{"compound": "hexagonal CdS", "system": "-1.5% [1-100] uniaxial strain", "experiment": "unstrained CdS (wurtzite, P63mc): band gap 2.41 eV (300 K)", "method": "HISS+SOC", "calculated smallest direct gap [eV]": 2.649, "energy relative to the unstrained cell [meV/atom]": 0.994, "uniaxial stress, positive in tension [GPa]": -0.819}
{"compound": "Sn3S2Se4", "space_group": "P-3m1, No. 164", "method": "HSE06+D3", "calculated smallest direct gap [eV]": 1.862}
{"compound": "NaCaSb", "space_group": "F-43m", "method": "HSE06 hybrid DFT", "calculated smallest direct gap [eV]": 2.470}
{"compound": "Cs3RbAu2P2", "space_group": "Pm, No. 6", "method": "vdW-DF-cx", "calculated smallest direct gap [eV]": 0.828}
{"compound": "Lu3ScC2F4", "space_group": "Cm, No. 8", "method": "HSE06 hybrid DFT", "calculated smallest direct gap [eV]": 1.908}
{"compound": "Ba2CdB2O6", "space_group": "C2/m", "system": "+3% uniaxial strain along [010], other dimensions held", "method": "RS-DDH", "calculated smallest direct gap [eV]": 6.107}
{"compound": "Mg7HgO8", "space_group": "Pmmm", "method": "r2SCAN meta-GGA", "calculated smallest direct gap [eV]": 2.833}
{"compound": "Sr2La2O2S3", "space_group": "C2/m, No. 12", "method": "vdW-DF", "calculated smallest direct gap [eV]": 2.453}